Zn substituting for Ru at the Σ3 (111)[1-10] symmetric tilt grain boundary in CsCl-type RuAl, 1.62 solute atoms/nm² by r2SCAN (remark: not checked against measurements) -> E_seg at the most stable site vs. the same site type in bulk RuAl (negative if bound) -0.08 eV
an adlayer of atomic Rh on Rh(100), 1.16 nm² cell by rev-vdW-DF2 -> work function at an adsorbate density of 0.9 nm⁻² 5.12 eV, average Bader charge per adsorbate at a coverage of 0.9 nm⁻² -0.02 e, work function at an adsorbate density of 13.8 nm⁻² 5.35 eV, average Bader charge per adsorbate at a coverage of 13.8 nm⁻² -0.04 e, work function at an adsorbate density of 17.2 nm⁻² 5.33 eV, average Bader charge per adsorbate at a coverage of 17.2 nm⁻² -0.03 e
Cl on the Co site at the CSL interface between Si-terminated CoSi2(111) and N-terminated TaN(0001) in the WC structure, substituting at the most open Co lattice site, areal density one solute per 0.86 nm², 7:12 cell matching, rotation angle 10.9°, TaN in-plane strains of -2.2% and -2.2% by r2SCAN (remark: not checked against measurements; an idealized interface, with no sites tried inside the TaN; a lower structure may exist; the clean interface may be only metastable) -> impurity segregation energy with respect to a substitutional lattice site in bulk CoSi2 (negative if bound) -1.21 eV
C2H4/fluorinated m-ZrO2(-111) (18.0 F nm⁻²), not dissociated, surface concentration 0.75E14 cm-2 by r²SCAN+rVV10 (remark: the surface is metastable, as it has a lower form) -> sum of the net atomic Bader charges over the adsorbate 0.07 e, vacuum level shift ΔE_vac due to adsorption -0.24 eV
In-Ga-Zn oxide (amorphous, 10:1:1 metal atomic ratio), O atom (of a hydroxyl; neighbours Zn at 2.00 Å (which has 5 O), In at 2.24 Å (6 O), In at 2.32 Å (6 O); H at 0.990 Å; 0.99 Å from the defect) at interstitial H (charge +1; as a hydroxyl; nearest metals Zn at 2.5 Å, In at 2.8 Å, In at 2.9 Å, In at 3.0 Å and In at 3.0 Å), broadened by 1 eV, energy scale aligned to the experimental peak of ZnO by r²SCAN with a full core hole (remark: such values missed their lab check; a learned potential made the glass; the structure isn't a minimum in HSE06; includes a lasting rearrangement of the glass) -> X-ray absorption onset E_onset at the O K edge (0.25 Mb criterion) 533.36 eV, centre of gravity of the oxygen K-edge X-ray absorption spectrum over 528–548 eV 539.35 eV, E_peak (O K-edge XAS, peak 1 of 2) 536.3 eV, O K-edge XAS peak position (peak 2 of 2) 539.2 eV
model of the nitrided SiO2–4H-SiC(11-20) interface, Si atom (bonded to 4 C at 1.88 to 1.91 Å; 4.5 Å from the defect's centre; 6.8 Å into the 4H-SiC from the interface) at interstitial H (charge +1; 4.8 Å into the 4H-SiC from the interface) in a stack by PBEsol ΔSCF on HSE06 geometries (remark: atoms' shifts narrowly missed their lab check; one small model of the interface; the frozen core made Si's shifts 12% too large in test molecules) -> ΔE_B(Si 2p) relative to the same atom in the defect-free system 0.35 eV, initial-state component of the Si 2p CLS vs. the same atom in the defect-free cell 0.36 eV, final-state term of ΔE_B(Si 2p) relative to the same atom in the defect-free model -0.01 eV
Ni(Me-amd) adsorbed on Ni/Si-terminated NiSi(010) (axes b < a < c), Me-amd: N,N'-dimethylacetamidinate by rev-vdW-DF2 (remark: this method missed its lab check) -> E_form using solid Ni and CH4, NH3 and H2 gases as references 2.00 eV
β-Si3N4(0001) with 6.0 NH2 and 6.0 NH per nm², reaction N-Zr(NMe2)3* + NH3 + NH3 → N-Zr(NH2)(NMe2)2* + HNMe2 + NH3 (co-reactant's ligand exchange; following N-H* + Zr(NMe2)4 → N-Zr(NMe2)3* + HNMe2; the grafted Zr is bonded to one NH and one NH2 of the surface), 1.50 nm² cell by HSE06-D3(BJ)//r²SCAN+rVV10 with a ωB97M-V cluster correction (remark: r2SCAN+rVV10 missed its lab check on barriers) -> reaction barrier with respect to the adsorbed initial state 1.16 eV, TS energy relative to isolated reactants 0.22 eV, reverse barrier from the adsorbed products 0.91 eV, overall energy barrier including desorption (largest rise from any state to a subsequent one) 1.16 eV
scission of the Si-N bond of Si(NH2)F2-N(SiH3)2 (a Si3N4 model cluster) by H2PO4⁻ in aqueous solution, associative attack at 1 molar etchant, with 3 more water molecules included explicitly by ωB97M-V/SMD//B3LYP-D4 (remark: this method missed its lab check) -> electronic energy of the fourth saddle point (hydrogen transfer) measured from the separated-reactant limit -103.4 kJ/mol, ΔE(INT4, adduct) vs. separated reactants -108.2 kJ/mol, H-transfer TS5 electronic energy relative to the reactant asymptote -89.0 kJ/mol, E_el(INT5, adduct) − E_el(separated reactants) -119.4 kJ/mol, E_el(TS6) − E_el(separated reactants) for Si-N cleavage -92.8 kJ/mol, electronic energy of the post-reactive complex measured from the reactants at infinite separation -133.2 kJ/mol
the reaction ScCp2Cl* → Sc(cyclo[CCHCHCHCH])CpCl* + H* on Al/Sc-terminated Al3Sc(111) precovered with 6.9 Cl per nm², 2.03 nm² cell by r²SCAN+rVV10//rev-vdW-DF2 (remark: the same calculation in rev-vdW-DF2 missed its lab check on clean surfaces' barriers; any barrier to entering the layer is left out) -> transition-state energy referenced to the vapour-phase reactant -0.11 eV
Pd_6 cluster on the clean TiC(100) surface, lowest-lying isomer found, unreacted with the support by r²SCAN+rVV10 (remark: this method missed its lab check; this method wrongly makes the bulk metal magnetic) -> E_form per atom (vs. bulk metal) 0.44 eV
single silicon atom on a suspended graphene membrane with one six-membered ring removed and the 6 pore-rim atoms replaced by oxygen by rev-vdW-DF2 on r²SCAN+rVV10 geometries (remark: barely checked against measurements; bonds of the sheet break open) -> energy of the most stable site referenced to the pristine-sheet adatom -2.10 eV
diamond-cubic Ge in Fd-3m, cubic, Mn_Ge defect, at the measured lattice, charge -2, spin 5/2, about Td symmetry, nucleus: Mn with 4 Ge at 2.45 to 2.46 Å, part of the defect and with the most spin by DD-PBE0 on HSE06 geometries (remark: transition-metal guests' couplings missed their lab check; the orbital term is left out, and may be large) -> ⁵⁵Mn isotropic hyperfine coupling constant -35.5 MHz, dipolar part T of the ⁵⁵Mn hyperfine interaction (A∥ = a_iso + 2T) 0.00 MHz
intermetallic RhAl in Pm-3m, cubic, vacancy-mediated migration of Ge, Al sublattice, paired with V_Al, rich limits at the elemental references or the onset of spontaneous vacancy formation, other compounds not considered by PBEsol on r²SCAN geometries (remark: the same calculation in r2SCAN missed its lab check; an upper bound; diffusion in real samples may be far faster) -> activation energy of diffusion with equilibrium vacancies, Rh-rich 1.91 eV, activation energy of diffusion with equilibrium vacancies, Al-rich 3.84 eV
AlI* on Al/Co-terminated CoAl(110) precovered with 5.5 P*/nm², cell cross-section 0.91 nm^2 by rev-vdW-DF2 (remark: the program warned about an electronic state) -> Bader net charge Q_ads 0.92 e, work function shift upon adsorption 0.09 eV, wavenumber of the stiffest harmonic adsorbate mode 430 cm⁻¹
interstitial O in amorphous InGaZnO4 of low density (5.53 g/cm³), at a site where it rests at charge 0 as a peroxide ion, with O bonded to Zn at 2.00 Å, In at 2.16 Å, and O bonded to Zn at 2.06 Å, Zn at 2.11 Å, In at 2.28 Å by HISS (remark: a learned potential made the glass; not checked against measurements, and a related check on crystals missed; a single hole may be bound too weakly; one site in one model; includes a lasting rearrangement of the glass) -> trap depth E_c − E_t (−1/−2) 1.72 eV, trap level E_t − E_v (−1/−2) 1.72 eV
ordered Hf0.5Zr0.5O2 in Pc, monoclinic, Ga_Hf-F_O complex, polar orthorhombic phase, Hf and Zr in alternate (001) planes, charge +1, spin 1/2, on the O site with 2 Hf and 1 Zr at a mean 2.11 Å, about C1 symmetry, nucleus: Hf with 7 O at 2.01 to 2.40 Å, 2.4 Å from the atom with the most spin by r²SCAN on HSE06 geometries (remark: a lower, rearranged state exists; the isotropic part lacks core polarization) -> Hf-177 isotropic HFCC -10.7 MHz, dipolar ¹⁷⁷Hf hyperfine coupling constant T (A∥ = a_iso + 2T) -0.71 MHz
shorted capacitor of wurtzite Al0.67Sc0.33N (0001) on Pt(111) and under W(110), 8 cation planes thick, ordered alloy with zigzag chains of the rarer cation, fcc Pt and bcc W strained to fit the film, abrupt single-domain model by r²SCAN+rVV10 (remark: not checked against measurements; an electrode reconstructed) -> interface-averaged electron Schottky barrier in the up-polarized state minus that in the down-polarized state 0.00 eV, [E(P↑) − E(P↓)]/A 1.81 J/m^2, top electrode (TE) bias at which neither polarisation direction is energetically favoured (first-order approximation) -0.83 V
baddeleyite-type HfO2, W_Hf-Ba_Hf complex, lowest-energy structure taken separately for each charge by HSE06 (remark: the supercell may bias an open shell's anisotropy; not checked against measurements) -> gradient of formation energy against tensile biaxial strain, (001) plane, charge -2, p-type limit (E_F at VBM) -353 meV/%, formation energy change per unit tensile strain under [100] uniaxial stress, q = -2, E_F at the valence band maximum -183 meV/%
zinc-blende Ge0.5Si0.5, Ir_Si defect, modeled as ordered, q = +1 defects at 1E20/cm³, no phonon scattering by electrons or holes by PBEsol (partly with r²SCAN force constants) + T-matrix and Boltzmann transport (remark: the same calculation in r2SCAN missed its lab check on dopants that give free carriers; from a small supercell, whose images affect the defect strongly; the real, disordered material conducts heat much less well) -> lattice thermal conductivity κ_L at 300 K in the mass-only approximation for defect scattering 40.0 W/(m K), lattice thermal conductivity at 300 K with defect scattering from force-constant changes only 71.8 W/(m K)
zinc-blende InP in F-43m, cubic, Si_P defect, charge -1, Td symmetry, atom: the defect's Si, with 4 In as neighbours by r2SCAN -> largest eigenvalue of the on-site force-constant matrix (all other atoms held fixed) 11.6 eV/Å², second-largest eigenvalue of the single-atom Hessian (all other atoms frozen) 11.6 eV/Å², on-site IFC (softest axis, other atoms fixed) 11.6 eV/Å²
aqueous Ti(OH)3-OTi(OH)3 + HF2⁻ reaction (Ti–O cleavage, TiO2 cluster model), without additional explicit water molecules, etchant 1 mol L⁻¹, route in which the metal binds the incoming group first by ωB97M-V/C-PCM//B3LYP-D4 (remark: this method missed its lab check; the metal has fewer neighbors than in many solids, so may react far more easily than its film; the metal may hold too few waters; with so few waters the barrier may be far off; ωB97M-V's barriers on metals are below measured ones; forms with a further bridge, which can be much lower, were left out) -> Δ‡G at 25 °C (greatest increase from the reactants or any preceding local minimum) 51.8 kJ/mol, per-bond log10 TST rate (rate in s⁻¹) for 1 M etchant at T = 25 °C 3.7
P-4m2 phase of GaAlAs2 with carbon substituted for 3.12% of its arsenic atoms (6.8×10²⁰ dopants per cm³), ordered-alloy model without spin-orbit coupling, periodic arrangement of neutral dopant atoms, undoped bulk r2SCAN cell dimensions by TASK on r²SCAN geometries (remark: not checked against measurements) -> Fermi level position below the VBM in a rigid-band model of the undoped host with the same number of holes 0.192 eV, density of states at the Fermi energy for a rigid-band model of the pristine host with equal hole density 5.7e+21 per eV per cm³
fully OH- and H-capped GaAs(110), with one OH atop each uppermost Ga and one H atop each uppermost As, etch step *Ga + *AsH + HF(g) + NH3(g) → *Ga-F + *AsH-H + NH3(g) (HF splitting its H-F bond over Ga and AsH, with NH3 as the proton's relay), 1.35 nm^2 surface supercell by transition-state theory on r²SCAN+rVV10 (remark: not checked against measurements; the products lie above the transition state; the surface is metastable, as it has a lower form) -> log10 of the unimolecular rate constant in s⁻¹ at 25 °C, intermediate to transition state -17.5, log10 of the unimolecular rate constant in s⁻¹ at 250 °C, intermediate to transition state -3.5, log10 of the unimolecular rate constant in s⁻¹ at 600 °C, intermediate to transition state 4.0